DFT results

DFT-PBEsol predicts that MgCdGe2P4 [I-4] has a hole mass (harmonic mean over directions) of 0.247 m_e, a shear modulus (Hill average) of 33.44 GPa, a Young's modulus (Hill average) of 86.73 GPa, a highest zone-centre vibration of the computed cell of 379.6 cm⁻¹, an energy of mixing from MgGeP2 and CdGeP2 in the I-42d structure of -1.759 meV/atom and a Poisson's ratio (Hill average) of 0.297.
DFT (LDA) predicts that an ultrathin sheet of 1T-SnSe2 (3 monolayers) has a hole mass (harmonic mean over directions) of 1.168 m_e.
DFT-PBE gives Y3ScGaInN6 [Cm] a hole mass (harmonic mean over directions) of 0.395 m_e.
DFT (r2SCAN) gives the potassium magnesium zinc fluoride K2MgZnF6 [Fm-3m] (remark: doubtful) a hole mass (harmonic mean over directions) of 4.761 m_e.
DFT-PBEsol gives NaBaSrO6Cl [F-43m] (remark: doubtful) a hole mass (harmonic mean over directions) of 1.671 m_e.
rVV10 predicts that MgSn4GeO6 [Pmm2] has a hole mass (harmonic mean over directions) of 1.240 m_e and a highest zone-centre vibration of the computed cell of 570.2 cm⁻¹.
r2SCAN+rVV10 predicts that Sn2GeSe6 [C2/m] (remark: doubtful: the gap is so narrow that the bands may be inverted) has a hole mass (harmonic mean over directions) of 0.664 m_e.
DFT (r2SCAN) predicts that Ga4AlP4As [Cm] has a hole mass (harmonic mean over directions) of 0.236 m_e.
DFT-PBE gives Lu2TaNbO8 [P2] a hole mass (harmonic mean over directions) of 1.986 m_e, a shear modulus (Hill average) of 42.99 GPa, a Young's modulus (Hill average) of 112.0 GPa, a highest zone-centre vibration of the computed cell of 786.4 cm⁻¹, a Poisson's ratio (Hill average) of 0.302 and a longitudinal speed of sound in a polycrystal of 4.288 km/s.
DFT-PBE predicts that the yttrium aluminum oxide YAlO3 [Imma] has a hole mass (harmonic mean over directions) of 1.003 m_e.
DFT-PBEsol gives the indium aluminum nitride InAl5N6 [C2/m] a hole mass (harmonic mean over directions) of 0.996 m_e.
rSCAN predicts that SnSi2C3 [Imm2] has a hole mass (harmonic mean over directions) of 0.574 m_e.
DFT-PBE predicts that NaAg3Ge2S6 [P1] has a hole mass (harmonic mean over directions) of 1.515 m_e.
PBE+D3(BJ) gives the zinc lanthanum oxide ZnLa2O4 [I4/mmm] (remark: doubtful) a hole mass (harmonic mean over directions) of 0.673 m_e.
DFT-PBE gives LaSbO4 [Cmc21] (remark: doubtful) a hole mass (harmonic mean over directions) of 1.997 m_e.
WC predicts that GeTi2SnO8 [R3m] (remark: doubtful) has a hole mass (harmonic mean over directions) of 2.452 m_e.
SCAN gives Ge3Sb2Se2STe3 [Cm] (remark: doubtful) a hole mass (harmonic mean over directions) of 0.118 m_e.
DFT-PBEsol predicts that the zinc tin phosphide ZnSnP2 [Fdd2] has a hole mass (harmonic mean over directions) of 0.145 m_e.
LAK gives B4N3P [Cm] a hole mass (harmonic mean over directions) of 0.312 m_e.
optB86b-vdW gives ordered In0.5Ga0.5Se [P63mc] a hole mass (harmonic mean over directions) of 0.118 m_e.
DFT-PBEsol gives Sn2Ge2Se3Te [Pm] a hole mass (harmonic mean over directions) of 0.261 m_e.
DFT (LDA) gives an ultrathin sheet of rhombohedral Bi2Te3 [R-3m] (1-layer) a hole mass (harmonic mean over directions) of 0.521 m_e.
DFT (LDA) predicts that the potassium magnesium chromium fluoride K2MgCrF6 [I4/mmm] (remark: doubtful) has a hole mass (harmonic mean over directions) of 9.291 m_e.
DFT-PBE predicts that Al7InP6As2 [C2] has a hole mass (harmonic mean over directions) of 0.308 m_e, a shear modulus (Hill average) of 42.88 GPa, a Young's modulus (Hill average) of 108.2 GPa, a highest zone-centre vibration of the computed cell of 438.5 cm⁻¹ and an energy of mixing from In4P3As and Al4P3As in the I212121 structure of 7.045 meV/atom.
DFT-PBEsol gives AlGaP2 [Cm] a hole mass (harmonic mean over directions) of 0.272 m_e.
r2SCAN+D3(BJ)-ATM predicts that K2La2Zr3SnO12 [I4mm] (remark: doubtful) has a hole mass (harmonic mean over directions) of 1.380 m_e.
r2SCAN+rVV10 predicts that the yttrium tantalum oxide YTaO4 [P21] has a hole mass (harmonic mean over directions) of 1.934 m_e.
DFT-PBEsol gives an ultrathin sheet of ordered WS1.5Se0.5 [Cm] (3 monolayers) a hole mass (harmonic mean over directions) of 0.738 m_e.
rev-vdW-DF2 predicts that an ultrathin sheet of CdPSe3 [R-3] (1-layer) has a hole mass (harmonic mean over directions) of 0.523 m_e.
PBE+D3 gives a sheet of Sb2S3 (remark: doubtful) a hole mass (harmonic mean over directions) of 2.198 m_e.
DFT-PBE predicts that Rb2PdHgI6 [I4/mmm] (remark: doubtful) has a hole mass (harmonic mean over directions) of 1.232 m_e.
GLLB-SC gives a sheet of TiPt2S2Se4 [Cm] (2 layers) a hole mass (harmonic mean over directions) of 0.460 m_e.